Simulation summary

Sr2Ag2ZrS5 (C2/m, No. 12) by hybrid DFT (HSE06) => volume 22.6 Å³ per atom
Zr3Mn2Au (P4/mmm), (110) surface, 8.9 Å film by DFT (r2SCAN) (remark: doubtful) => work function 3.83 eV
Zr4CN3 (P-1, No. 2), P substituting for C, 1/4 substitution by HISS => density of states within about 0.4 eV of the Fermi level 0.248 states/eV per atom
Pb5Se2Te3 (Immm), (100) surface, 8.9 Å film by r2SCAN+rVV10 (remark: doubtful: the cells may differ in a second way, such as a distortion that only some of them made, so their differences needn't come from the stated change) => ionization potential 4.76 eV